trigonal YSc2In3N6 in No. 164 by PBEsol (remark: doubtful) => average high-frequency dielectric constant 10.32, direction-averaged lattice contribution to the thermal conductivity at 300 K 7.811 W/(m·K), in-plane (⊥ c) lattice thermal conductivity at 300 K 8.591 W/(m·K), c-axis phonon thermal conductivity κ_ph at T = 300 K 6.250 W/(m·K), directionally averaged lattice thermal conductivity at 300 K without isotope scattering 7.814 W/(m·K), orientationally averaged refractive index in the long-wavelength limit 3.213
rhombohedral Lu2C3N6 in No. 155 by r2SCAN => average high-frequency dielectric constant 3.649, orientationally averaged refractive index in the long-wavelength limit 1.910, refractive index difference n_e − n_o 0.589
monoclinic ordered PbS0.25Te0.75 in No. 12, uniaxial ε_[010] = +1.5%, ε_⊥ = 0 by r2SCAN (remark: doubtful) => average high-frequency dielectric constant 19.95, orientationally averaged refractive index in the long-wavelength limit 4.466
YSc2In3Te4S2 in C2 by PBEsol (remark: doubtful) => average high-frequency dielectric constant 15.06, orientationally averaged refractive index in the long-wavelength limit 3.881
hexagonal ordered Sn0.5Si0.5O2 in No. 173 by PBEsol => average high-frequency dielectric constant 2.507, orientationally averaged refractive index in the long-wavelength limit 1.583, refractive index difference n_e − n_o -0.017
Cs3RbN6I2 in P4 by r2SCAN => average high-frequency dielectric constant 2.799, orientationally averaged refractive index in the long-wavelength limit 1.673, refractive index difference n_e − n_o -0.107
monoclinic SrPdO3 in No. 12 by r2SCAN+D3(BJ) => average high-frequency dielectric constant 5.473, orientationally averaged refractive index in the long-wavelength limit 2.339
tetragonal NaAgZnSnS4 in No. 82 by PBEsol (remark: doubtful) => average high-frequency dielectric constant 6.438, orientationally averaged refractive index in the long-wavelength limit 2.537